Relaxed structures from a DFT study of interstitial O near the interface of ZrO2/SiO2 on Si(001)

They can include metastable forms and reference structures, such as a clean host or a free molecule. Learned potentials proposed many of the starting structures, and made any amorphous part.

A periodic cell (H4O131Si122Zr33), relaxed in r2SCAN:
290
Lattice="10.8885 0 0 0 10.8885 0 1.0815 -0.3679 38.1182" pbc="T T T"
O 2.837 2.742 0.331
O 8.298 8.184 0.349
Si 3.929 9.472 0.269
Si 1.579 1.72 0.405
Si 3.972 3.887 0.41
Si 9.45 9.324 0.405
Si 7.215 6.969 0.481
Si 7.469 1.83 0.579
Si 9.148 3.586 0.621
Si 0.308 8.042 1.585
Si 5.467 8.152 1.574
Si 2.798 0.066 1.653
Si 8.383 0.05 1.818
Si 10.926 2.708 1.849
Si 5.638 2.788 1.782
Si 8.278 5.382 1.832
Si 2.91 5.424 1.854
Si 4.224 1.365 3.038
Si 9.765 6.756 3.024
Si 1.533 9.501 3.015
Si 6.882 9.519 2.989
Si 1.45 4.108 3.123
Si 4.255 6.838 3.111
Si 6.918 4.11 3.226
Si 9.728 1.298 3.255
Si 8.325 8.155 4.34
Si 5.577 -0.006 4.421
Si 2.886 2.716 4.436
Si 8.323 2.712 4.522
Si 0.151 5.46 4.513
Si 5.578 5.469 4.543
Si 2.885 8.2 4.453
Si 0.212 10.798 4.504
Si 1.544 1.343 5.824
Si 6.935 1.342 5.811
Si 4.2 4.084 5.832
Si 1.529 6.83 5.816
Si 7 6.836 5.818
Si 4.247 9.54 5.832
Si 9.664 9.478 5.793
Si 9.685 4.085 5.864
Si 8.322 -0.018 7.146
Si 2.903 0.012 7.213
Si 5.592 2.719 7.168
Si 11.064 2.708 7.19
Si 2.867 5.465 7.183
Si 8.328 5.452 7.21
Si 11.033 8.148 7.181
Si 5.63 8.184 7.187
Si 9.672 1.343 8.52
Si 1.527 4.102 8.54
Si 6.949 4.072 8.539
Si 4.258 6.799 8.535
Si 1.513 9.514 8.531
Si 4.269 1.378 8.566
Si 9.696 6.803 8.576
Si 6.995 9.539 8.551
Si 5.657 0.023 9.909
Si 11.015 -0.033 9.876
Si 8.308 2.698 9.893
Si 2.92 2.78 9.893
Si 5.607 5.435 9.91
Si 11.056 5.435 9.924
Si 2.908 8.172 9.891
Si 8.333 8.171 9.93
Si 1.524 1.369 11.12
Si 9.648 4.072 11.24
Si 4.315 9.528 11.232
Si 6.992 1.354 11.332
Si 4.284 4.098 11.329
Si 1.55 6.812 11.258
Si 6.955 6.802 11.27
Si 9.672 9.529 11.319
Si 2.934 0.077 12.447
Si 11.03 2.648 12.485
Si 8.305 5.445 12.627
Si 11.082 8.166 12.626
Si 8.3 -0.04 12.744
Si 5.651 2.725 12.711
Si 2.932 5.513 12.653
Si 5.648 8.178 12.67
Si 1.504 4.035 13.76
Si 1.643 9.598 13.797
Si 4.252 1.302 13.972
Si 9.758 1.316 13.982
Si 9.706 6.803 13.97
Si 6.988 4.106 14.096
Si 4.229 6.916 14.091
Si 6.976 9.475 14.195
Si 2.609 2.515 15.117
Si 10.915 5.179 15.121
Si 0.537 0.179 15.22
Si 8.708 2.952 15.261
Si 3.262 8.772 15.269
Si 5.075 10.398 15.285
Si 5.825 5.766 15.364
Si 8.225 7.843 15.5
O 1.543 1.393 15.645
O 9.823 4.079 15.72
O 7.041 6.765 15.8
H 0.825 5.821 16.187
O 3.062 3.318 16.448
O 8.185 2.168 16.592
O 11.194 10.25 16.62
H 5.352 -0.052 16.682
O 2.487 8.661 16.733
O 5.073 5.43 16.763
O 8.915 8.111 16.965
Si 1.287 9.37 17.597
O 6.48 3.585 17.875
Si 2.588 3.386 18.002
O 10.017 5.928 18.002
Si 7.853 2.744 18.078
O 1.064 3.992 18.075
Si 5.311 4.667 18.167
Si 9.783 7.52 18.223
O 11.231 8.24 18.253
O 9.227 3.498 18.542
O 2.656 1.905 18.616
O 3.828 4.211 18.676
Si 10.507 4.519 18.672
O 1.972 10.271 18.745
O 7.408 1.578 19.075
O 5.966 5.595 19.312
Si 2.071 0.767 19.595
O 9.003 7.793 19.635
O 0.568 1.264 19.964
O 6.622 10.147 20.077
O 10.78 4.789 20.227
Si 7.508 0.607 20.358
O 9.107 0.31 20.496
Si 6.429 5.254 20.835
O 2.957 0.599 20.926
Si 10.379 1.06 21.13
O 7.88 4.604 21.093
Si 9.24 8.071 21.227
Zr 5.972 8.866 21.432
O 5.334 4.213 21.464
O 6.418 6.736 21.506
O 10.454 9.005 21.534
O 3.279 5.799 21.69
O 7.068 1.253 21.757
O 4.103 8.274 21.804
O 10.053 2.464 21.937
Zr 9.784 4.524 21.866
O 9.38 6.66 22.071
O 7.92 8.66 22.071
O 2.923 3.174 22.201
Si 3.939 4.418 22.222
O 1.542 7.685 22.248
O 10.997 0.3 22.425
Si 3.033 7.225 22.409
O 5.275 10.394 22.697
Zr 3.252 1.065 22.851
O 11.368 4.869 23.201
Zr 0.696 9.247 23.189
Zr 7.656 6.726 23.349
O 2.583 9.992 23.397
Zr 6.574 0.887 23.674
O 4.936 2.036 23.732
O 1.644 1.826 23.788
O 6.525 5.117 23.812
O 3.89 4.681 23.865
O 8.92 4.909 23.964
O 5.915 7.729 23.997
Zr 10.465 1.553 24.06
O 8.439 2.004 24.074
O 3.387 7.276 24.083
Zr 1.927 3.84 24.201
Zr 4.425 9.285 24.289
O 8.807 7.486 24.833
O 11.508 7.84 24.782
O 10.698 10.622 24.849
Zr 10.477 6.018 24.853
Zr 7.563 3.655 25.02
Zr 5.079 6.015 24.992
O 6.295 10.137 25.009
O 3.787 0.345 25.245
O 11.031 3.149 25.302
O 1.432 5.482 25.595
O 6.618 1.684 25.683
O 2.768 3.045 25.946
O 5.675 4.086 25.868
Zr 4.625 2.248 26.05
Zr 2.172 7.331 26.13
O 3.766 8.749 26.182
O 6.736 6.32 26.354
O 3.827 6.037 26.59
O 8.666 9.753 26.63
O 9.788 6.034 26.736
Zr 8.357 7.606 26.847
O 8.095 3.769 26.924
Zr 10.567 10.454 26.928
Zr 6.826 10.626 26.91
O 1.55 0.817 27.004
O 10.008 1.519 27.099
O 1.311 9.126 27.052
Zr 3.066 10.436 27.113
Zr 0.971 2.76 27.195
O 4.864 0.663 27.516
Zr 6.521 4.794 27.82
O 6.616 8.762 27.827
O 5.017 3.314 28.089
O 7.439 1.138 28.237
O 1.938 6.882 28.207
O 9.982 7.929 28.236
O 2.319 3.703 28.405
O 10.438 4.011 28.354
Zr 8.998 2.516 28.558
Zr 3.317 5.442 28.557
O 7.893 6.3 28.67
Zr 9.89 5.914 28.984
O 5.261 6.077 28.98
O 10.643 10.351 29.018
O 2.853 9.707 29.101
Zr 0.839 8.519 29.209
Zr 5.746 1.797 29.309
O 11.704 1.885 29.486
O 7.345 3.512 29.461
Zr 6.198 7.805 29.541
O 3.757 1.485 29.901
O 5.741 -0.188 29.954
Zr 2.329 2.874 30.326
O 11.084 6.903 30.321
O 9.237 1.877 30.46
O 3.025 4.992 30.463
Zr 3.962 10.383 30.624
Zr 10.856 0.476 30.798
O 7.641 7.942 30.812
O 4.776 8.408 30.882
O 9.482 4.729 30.978
O 11.643 9.344 31.12
O 5.823 2.614 31.245
Zr 7.874 3.267 31.575
O 1.039 3.777 31.699
O 1.865 0.893 31.774
Si 10.587 4.551 32.144
O 3.419 3.238 32.245
O 2.471 7.224 32.329
Si 7.776 8.274 32.389
O 9.816 0.074 32.506
Si 4.819 2.504 32.52
O 7.044 4.805 32.472
Zr 2.586 5.19 32.531
Zr 11.251 7.902 32.505
O 4.351 0.93 32.623
O 7.423 9.84 32.63
O 7.729 1.665 32.732
O 4.738 5.9 32.748
O 3.213 9.752 32.7
O 9.272 7.884 32.793
O 11.279 5.821 32.867
Zr 4.265 7.904 32.894
Si 2.817 0.412 33.014
Si 8.328 0.224 33.125
O 6.522 7.466 33.151
O 9.884 3.577 33.276
Si 6.34 5.771 33.568
O 5.483 3.038 33.84
O 11.591 8.65 34.356
O 2.342 0.833 34.468
O 2.751 5.227 34.517
O 7.695 5.862 34.601
O 8.177 0.16 34.757
Si 10.271 3.423 34.889
O 4.172 7.486 34.88
O 5.35 5.121 35.026
O 11.816 2.923 35.154
Si 3.908 5.961 35.354
O 9.203 2.413 35.51
Si 5.317 3.272 35.484
Si 2.265 2.045 35.562
O 3.7 2.794 35.609
O 9.996 4.865 35.551
Si 8.85 6.022 35.676
O 9.72 7.389 35.669
Si 7.956 1.408 35.754
O 6.526 2.137 35.767
Si 11.117 8.196 35.816
O 1.417 7.31 36.523
O 2.04 1.299 37.007
O 3.513 5.928 36.96
O 10.877 9.361 36.977
O 5.506 3.902 37.059
O 8.101 5.943 37.135
O 8.165 0.818 37.259
H 5.795 9.736 37.296
H 10.777 3.623 37.433
Si 2.624 7.154 37.593
O 3.687 8.376 37.722

A periodic cell (H4O131Si122Zr33, charge -1, net moment 1 μB), relaxed in r2SCAN:
290
Lattice="10.8885 0 0 0 10.8885 0 1.0815 -0.3679 38.1182" pbc="T T T"
O 2.816 2.672 0.204
Si 3.976 3.813 0.287
O 8.373 8.212 0.341
Si 4.107 9.545 0.34
Si 9.545 9.344 0.423
Si 1.597 1.619 0.451
Si 7.319 6.98 0.499
Si 7.536 1.782 0.609
Si 9.223 3.528 0.651
Si 0.41 8.081 1.497
Si 5.564 8.128 1.604
Si 2.892 0.06 1.723
Si 5.677 2.784 1.673
Si 2.948 5.412 1.704
Si 8.468 0.026 1.835
Si 8.379 5.37 1.821
Si 0.113 2.674 1.892
Si 4.321 1.386 3.048
Si 9.892 6.755 2.978
Si 1.605 9.47 3.021
Si 6.977 9.494 3.009
Si 1.578 4.082 3.09
Si 4.312 6.757 3.055
Si 6.969 4.088 3.167
Si 9.798 1.266 3.282
Si 8.431 8.124 4.322
Si 5.656 -0.023 4.41
Si 2.954 2.708 4.433
Si 2.964 8.14 4.411
Si 8.37 2.694 4.492
Si 0.254 5.435 4.463
Si 5.648 5.45 4.503
Si 0.292 10.77 4.512
Si 1.631 1.317 5.819
Si 7.007 1.32 5.807
Si 4.281 4.068 5.821
Si 9.76 4.069 5.816
Si 1.605 6.799 5.801
Si 7.085 6.8 5.785
Si 9.743 9.448 5.794
Si 4.315 9.503 5.797
Si 8.394 -0.042 7.135
Si 2.975 -0.028 7.195
Si 0.241 2.688 7.157
Si 5.657 2.697 7.155
Si 2.942 5.442 7.17
Si 8.406 5.424 7.183
Si 0.221 8.114 7.17
Si 5.707 8.155 7.152
Si 4.335 1.349 8.549
Si 9.744 1.323 8.503
Si 7.021 4.047 8.52
Si 1.59 4.077 8.52
Si 4.331 6.78 8.517
Si 1.584 9.485 8.52
Si 7.059 9.512 8.531
Si 9.764 6.774 8.561
Si 11.082 -0.057 9.86
Si 5.72 -0.005 9.893
Si 2.978 2.75 9.873
Si 8.372 2.673 9.877
Si 5.674 5.41 9.891
Si 11.119 5.407 9.91
Si 2.975 8.146 9.88
Si 8.396 8.144 9.912
Si 1.583 1.346 11.111
Si 9.706 4.049 11.228
Si 1.61 6.786 11.244
Si 4.373 9.509 11.222
Si 7.051 1.329 11.317
Si 4.342 4.074 11.308
Si 7.014 6.779 11.257
Si 9.732 9.505 11.303
Si 2.99 0.054 12.441
Si 11.082 2.624 12.475
Si 8.36 5.421 12.615
Si 2.987 5.486 12.64
Si 11.138 8.139 12.612
Si 8.355 -0.066 12.729
Si 5.705 2.7 12.696
Si 5.7 8.155 12.655
Si 1.552 4.013 13.751
Si 1.691 9.576 13.788
Si 4.303 1.286 13.968
Si 9.802 1.296 13.975
Si 9.756 6.781 13.963
Si 7.034 4.087 14.085
Si 4.275 6.9 14.079
Si 7.023 9.453 14.18
Si 2.65 2.493 15.11
Si 10.959 5.154 15.114
Si 0.58 0.156 15.206
Si 8.748 2.931 15.258
Si 5.866 5.749 15.35
Si 3.305 8.755 15.268
Si 5.124 10.376 15.276
Si 8.266 7.823 15.485
O 1.592 1.363 15.638
O 9.869 4.053 15.72
O 7.086 6.74 15.799
H 0.866 5.79 16.186
O 3.076 3.3 16.451
O 8.214 2.156 16.595
O 11.228 10.232 16.61
H 5.407 -0.08 16.675
O 5.098 5.421 16.747
O 2.528 8.655 16.738
O 8.948 8.105 16.955
Si 1.317 9.359 17.593
O 6.496 3.58 17.862
Si 2.6 3.375 18.002
O 10.038 5.922 18.002
Si 7.865 2.737 18.074
O 1.078 3.984 18.09
Si 5.324 4.66 18.152
Si 9.807 7.515 18.217
O 11.259 8.229 18.252
O 9.235 3.494 18.547
O 2.664 1.9 18.63
O 3.842 4.205 18.666
Si 10.518 4.513 18.676
O 1.984 10.265 18.751
O 7.406 1.585 19.082
O 5.968 5.585 19.305
Si 2.069 0.762 19.602
O 9.016 7.789 19.625
O 11.448 1.258 19.957
O 6.601 10.154 20.073
O 10.771 4.785 20.236
Si 7.497 0.606 20.362
O 9.096 0.306 20.491
Si 6.4 5.254 20.838
O 2.94 0.601 20.944
Si 10.367 1.059 21.122
O 7.85 4.606 21.109
Si 9.22 8.069 21.221
Zr 5.941 8.878 21.432
O 5.298 4.22 21.466
O 6.381 6.737 21.504
O 10.42 9.015 21.544
O 3.244 5.806 21.688
O 7.061 1.24 21.768
O 4.071 8.28 21.765
O 10.026 2.463 21.927
Zr 9.76 4.528 21.867
O 9.355 6.66 22.069
O 7.892 8.654 22.053
O 2.887 3.184 22.208
Si 3.904 4.428 22.227
O 1.515 7.704 22.235
O 10.991 0.311 22.42
Si 3.006 7.24 22.395
O 5.254 10.394 22.703
Zr 3.221 1.081 22.872
O 11.327 4.874 23.207
Zr 0.667 9.256 23.19
Zr 7.619 6.727 23.339
O 2.557 9.997 23.407
Zr 6.54 0.897 23.687
O 4.913 2.049 23.72
O 1.608 1.842 23.797
O 6.487 5.129 23.827
O 3.853 4.696 23.868
Zr 10.429 1.571 24.048
O 8.88 4.915 23.967
O 5.883 7.743 23.99
O 8.398 2.023 24.084
O 3.358 7.293 24.068
Zr 1.892 3.853 24.216
Zr 4.399 9.298 24.299
O 8.755 7.497 24.831
O 11.46 7.843 24.768
O 10.636 10.644 24.841
Zr 10.426 6.024 24.863
Zr 7.525 3.666 25.039
Zr 5.035 6.034 24.999
O 6.242 10.157 25.037
O 3.747 0.377 25.238
O 10.983 3.157 25.307
O 1.379 5.492 25.606
O 6.572 1.699 25.699
O 2.731 3.059 25.946
O 5.631 4.102 25.876
Zr 4.584 2.27 26.092
Zr 2.12 7.349 26.132
O 3.709 8.767 26.176
O 6.674 6.341 26.372
O 3.768 6.058 26.583
O 8.6 9.78 26.638
O 9.726 6.051 26.741
Zr 8.303 7.629 26.842
O 8.045 3.781 26.949
Zr 10.498 10.491 26.929
Zr 6.762 -0.221 26.95
O 1.478 0.844 26.984
O 1.238 9.148 27.029
O 9.94 1.552 27.133
Zr 2.995 10.462 27.083
Zr 0.908 2.78 27.216
O 4.795 0.665 27.545
Zr 6.462 4.791 27.828
O 6.556 8.784 27.837
O 4.982 3.304 28.086
O 1.874 6.911 28.195
O 9.904 7.947 28.238
O 7.377 1.187 28.265
O 2.293 3.679 28.394
O 10.379 4.048 28.389
Zr 8.944 2.539 28.614
Zr 3.233 5.448 28.563
O 7.82 6.307 28.683
Zr 9.824 5.939 29.014
O 5.184 6.034 28.985
O 10.577 10.378 29.003
O 2.771 9.76 29.059
Zr 11.656 8.543 29.203
Zr 5.706 1.86 29.407
O 11.624 1.926 29.482
O 7.279 3.538 29.529
Zr 6.172 7.755 29.507
O 5.72 -0.068 30.031
O 3.714 1.562 29.957
O 11.011 6.931 30.314
Zr 2.239 2.929 30.375
O 2.817 5.013 30.432
O 9.161 1.905 30.515
Zr 3.898 10.428 30.56
O 4.731 8.459 30.723
Zr 10.819 0.499 30.792
O 7.612 8.005 30.778
O 9.411 4.751 31.062
O 11.586 9.39 31.093
O 5.785 2.652 31.394
Zr 7.834 3.288 31.671
O 1.809 0.961 31.777
O 0.953 3.783 31.769
Si 10.526 4.579 32.233
O 3.381 3.323 32.254
O 2.306 7.314 32.309
Si 7.759 8.344 32.346
O 4.452 5.985 32.413
O 9.787 0.087 32.48
Zr 11.221 7.967 32.534
O 3.206 9.803 32.507
O 7.015 4.824 32.63
Zr 2.549 5.272 32.572
O 7.362 9.895 32.604
Si 4.743 2.593 32.651
Zr 4.217 7.866 32.733
O 9.238 7.984 32.788
O 4.248 1.043 32.856
O 7.707 1.685 32.852
O 11.187 5.867 32.943
Si 2.738 0.388 33.005
Si 8.321 0.223 33.133
O 6.578 7.46 33.135
O 9.818 3.573 33.349
Si 6.745 5.911 33.785
O 5.376 3.145 34.03
O 11.596 8.783 34.337
O 2.089 0.514 34.46
O 2.982 5.206 34.538
O 8.165 5.96 34.549
O 4.036 7.68 34.714
O 8.32 0.049 34.764
O 5.628 5.688 34.936
Si 10.16 3.297 34.955
O 11.624 2.586 35.228
Si 4.082 6.149 35.26
O 8.872 2.498 35.509
Si 2.051 1.663 35.612
O 3.546 2.303 35.571
Si 5.141 2.659 35.559
O 10.17 4.733 35.687
Si 7.899 1.218 35.783
O 6.289 1.51 35.753
Si 9.152 5.996 35.788
O 10.039 7.316 35.785
Si 11.308 8.308 35.836
O 1.691 7.513 36.456
O 5.419 3.676 36.816
O 3.761 6.096 36.888
O 10.958 9.43 36.995
O 1.934 1.022 37.107
O 8.235 5.945 37.137
O 8.247 0.739 37.284
H 6.023 9.869 37.444
H 10.876 3.49 37.455
Si 2.844 7.276 37.565
O 3.895 8.507 37.699

A periodic cell (H4O131Si122Zr33, charge -2), relaxed in r2SCAN:
290
Lattice="10.8885 0 0 0 10.8885 0 1.0815 -0.3679 38.1182" pbc="T T T"
O 2.99 8.18 0.032
O 8.319 8.085 0.276
Si 9.477 9.225 0.346
Si 2.002 6.936 0.402
Si 7.191 6.923 0.428
Si 1.588 1.684 0.466
O 2.86 2.672 0.489
Si 4.076 9.319 0.471
Si 7.468 1.764 0.571
Si 9.155 3.519 0.645
Si 4.05 3.762 0.655
Si 0.238 8.051 1.596
Si 2.798 10.863 1.674
Si 8.44 10.865 1.74
Si 8.259 5.332 1.801
Si 5.622 8.111 1.754
Si 5.705 2.654 1.865
Si 10.94 2.681 1.896
Si 2.969 5.42 1.889
Si 9.743 6.72 3.035
Si 4.24 1.261 3.089
Si 1.509 9.451 3.056
Si 7.002 9.505 3.075
Si 9.732 1.237 3.247
Si 1.49 4.08 3.157
Si 4.324 6.779 3.207
Si 6.946 4.06 3.256
Si 2.893 2.67 4.443
Si 8.376 8.108 4.407
Si 8.347 2.66 4.532
Si 0.154 5.421 4.512
Si 2.898 8.149 4.47
Si 0.222 10.773 4.533
Si 5.606 10.815 4.468
Si 5.624 5.42 4.598
Si 1.571 1.307 5.848
Si 6.956 1.301 5.84
Si 1.538 6.782 5.832
Si 9.706 9.437 5.843
Si 4.224 4.024 5.855
Si 9.711 4.035 5.877
Si 7.036 6.787 5.867
Si 4.263 9.478 5.864
Si 8.342 -0.059 7.171
Si 2.924 -0.03 7.231
Si 5.611 2.675 7.194
Si 11.089 2.669 7.21
Si 2.884 5.415 7.191
Si 8.363 5.402 7.238
Si 5.645 8.128 7.219
Si 11.07 8.104 7.215
Si 9.693 1.304 8.54
Si 4.289 1.336 8.589
Si 6.969 4.03 8.561
Si 1.546 4.063 8.562
Si 4.269 6.748 8.558
Si 9.723 6.76 8.602
Si 1.543 9.475 8.559
Si 7.009 9.498 8.572
Si 11.036 -0.071 9.895
Si 5.674 -0.017 9.93
Si 2.939 2.74 9.912
Si 8.326 2.659 9.911
Si 5.624 5.392 9.93
Si 11.078 5.396 9.949
Si 2.929 8.131 9.915
Si 8.351 8.132 9.947
Si 1.541 1.333 11.14
Si 9.662 4.036 11.258
Si 4.3 4.06 11.348
Si 1.566 6.777 11.28
Si 6.968 6.768 11.285
Si 4.33 9.494 11.253
Si 9.689 9.493 11.336
Si 7.007 1.318 11.351
Si 2.949 0.042 12.468
Si 11.043 2.614 12.5
Si 8.318 5.412 12.639
Si 11.097 8.133 12.645
Si 5.666 2.689 12.73
Si 2.949 5.479 12.671
Si 5.66 8.147 12.684
Si 8.315 -0.075 12.759
Si 1.514 4.004 13.772
Si 1.651 9.569 13.819
Si 4.264 1.272 13.994
Si 9.766 1.287 13.999
Si 9.715 6.772 13.985
Si 6.995 4.082 14.109
Si 4.237 6.894 14.105
Si 6.984 9.445 14.207
Si 2.616 2.487 15.129
Si 10.927 5.151 15.132
Si 0.544 0.154 15.235
Si 8.715 2.93 15.269
Si 3.27 8.747 15.293
Si 5.087 10.367 15.305
Si 5.83 5.746 15.37
Si 8.23 7.816 15.506
O 1.554 1.365 15.665
O 9.837 4.05 15.734
O 7.051 6.734 15.825
H 0.84 5.792 16.196
O 3.058 3.302 16.459
O 8.182 2.157 16.603
O 11.197 10.231 16.639
H 5.368 -0.089 16.703
O 5.052 5.424 16.761
O 2.497 8.648 16.763
O 8.92 8.107 16.968
Si 1.289 9.356 17.62
O 6.488 3.612 17.867
Si 2.582 3.373 18.011
O 10.009 5.918 17.992
Si 7.846 2.75 18.081
O 1.061 3.985 18.089
Si 5.301 4.672 18.168
Si 9.779 7.509 18.228
O 11.232 8.221 18.267
O 2.645 1.892 18.622
O 9.225 3.489 18.55
O 3.825 4.197 18.682
Si 10.502 4.518 18.681
O 1.96 10.263 18.771
O 7.369 1.591 19.067
O 5.94 5.615 19.306
Si 2.056 0.766 19.616
O 8.987 7.782 19.63
O 11.442 1.271 19.973
O 6.607 10.156 20.061
O 10.766 4.81 20.229
Si 7.489 0.615 20.346
O 9.09 0.332 20.463
Si 6.405 5.282 20.831
O 2.94 0.613 20.944
Si 10.347 1.081 21.13
O 7.855 4.626 21.069
Si 9.223 8.085 21.221
Zr 5.951 8.894 21.436
O 5.311 4.241 21.46
O 6.401 6.763 21.495
O 10.434 9.03 21.496
O 7.058 1.267 21.742
O 3.255 5.822 21.671
O 4.08 8.294 21.743
O 10.016 2.49 21.916
Zr 9.752 4.537 21.867
O 9.364 6.682 22.077
O 7.907 8.682 22.06
O 2.904 3.202 22.199
Si 3.917 4.448 22.223
O 1.522 7.721 22.201
O 10.938 0.325 22.434
Si 3.011 7.257 22.373
O 5.243 10.43 22.671
Zr 3.236 1.102 22.875
O 11.337 4.872 23.178
Zr 0.67 9.278 23.163
Zr 7.63 6.757 23.354
O 2.556 10.012 23.376
Zr 6.548 0.931 23.662
O 4.924 2.086 23.706
O 1.61 1.852 23.775
O 6.487 5.152 23.809
O 3.864 4.724 23.859
O 8.884 4.927 23.945
O 3.362 7.32 24.044
O 5.885 7.768 23.97
Zr 10.437 1.585 24.094
O 8.411 2.041 24.068
Zr 1.903 3.869 24.203
Zr 4.395 9.321 24.268
O 11.468 7.869 24.725
Zr 10.444 6.044 24.822
O 8.768 7.501 24.838
O 10.68 10.645 24.836
Zr 7.508 3.693 25.024
Zr 5.048 6.056 25
O 6.266 10.176 24.96
O 3.756 0.386 25.194
O 11.03 3.185 25.314
O 1.42 5.526 25.536
O 6.586 1.728 25.671
O 2.756 3.076 25.941
O 5.619 4.135 25.89
Zr 4.618 2.303 26.089
Zr 2.127 7.374 26.085
O 3.737 8.784 26.151
O 6.721 6.334 26.341
O 3.772 6.097 26.561
O 8.629 9.771 26.577
O 9.833 6.057 26.704
O 8.055 3.807 26.899
Zr 8.318 7.621 26.875
Zr 10.514 10.471 26.918
Zr 6.794 10.609 26.875
O 1.518 0.858 26.988
O 9.975 1.542 27.041
O 1.271 9.171 26.978
Zr 3.023 10.479 27.063
Zr 0.981 2.803 27.228
O 4.822 0.666 27.484
O 6.563 8.78 27.734
Zr 6.504 4.87 27.878
O 5.062 3.258 28.115
O 1.853 6.935 28.155
O 9.953 7.996 28.173
O 7.397 1.07 28.269
O 10.436 3.989 28.318
O 2.363 3.793 28.395
Zr 8.93 2.519 28.488
Zr 3.29 5.585 28.576
O 7.997 6.221 28.616
Zr 9.944 5.927 28.92
O 5.235 6.25 28.916
O 2.748 9.721 29.028
O 10.617 10.423 28.995
Zr 11.685 8.596 29.168
Zr 5.695 1.697 29.318
O 7.337 3.547 29.416
O 0.928 1.942 29.494
Zr 5.868 8.194 29.608
O 5.5 10.433 29.841
O 3.755 1.475 29.936
Zr 2.408 2.991 30.341
O 11.048 7.01 30.282
O 9.271 1.887 30.353
O 2.979 5.147 30.456
Zr 3.669 10.326 30.686
Zr 10.918 0.589 30.784
O 7.361 8.116 30.759
O 9.566 4.738 30.942
O 4.4 8.403 30.955
O 11.731 9.455 31.072
O 5.893 2.471 31.227
Zr 7.897 3.425 31.485
O 1.109 3.833 31.743
O 2.025 0.931 31.772
O 3.555 3.391 32.14
Si 10.636 4.596 32.156
O 7.691 10.267 32.234
O 6.944 4.885 32.295
Si 7.648 8.636 32.295
Zr 11.154 7.984 32.421
Si 4.9 2.605 32.516
O 2.454 7.314 32.453
O 10.045 0.428 32.594
Zr 2.619 5.34 32.592
O 9.153 8.099 32.567
O 7.902 1.97 32.794
O 11.229 5.94 32.803
O 3.267 9.879 32.846
O 4.405 1.123 32.939
O 4.756 5.975 33.021
Si 2.875 0.54 33.135
Si 8.495 0.504 33.075
Zr 4.307 7.994 33.223
O 6.328 8.292 33.187
O 9.959 3.679 33.322
O 5.593 3.409 33.713
Si 6.113 5.174 33.735
O 11.318 8.848 34.213
O 7.554 5.874 34.403
O 2.215 0.98 34.506
O 2.446 5.275 34.561
O 8.173 0.283 34.673
Si 10.236 3.544 34.951
O 3.586 7.609 35.07
O 11.768 3.048 35.311
O 5.475 5.006 35.28
O 9.15 2.519 35.532
O 9.411 7.524 35.483
Si 2.241 2.163 35.633
O 6.445 2.2 35.638
O 3.713 2.851 35.598
O 9.845 4.988 35.557
Si 8.632 6.099 35.566
Si 2.566 6.47 35.636
Si 10.885 8.205 35.618
Si 7.896 1.504 35.711
Si 5.295 3.432 35.691
O 1.104 7.095 35.997
O 10.869 9.25 36.907
O 2.069 1.369 37.061
O 2.914 5.803 37.104
O 7.919 6.03 37.055
O 8.068 0.89 37.216
O 5.552 3.784 37.305
H 5.791 9.537 37.379
H 10.782 3.571 37.461
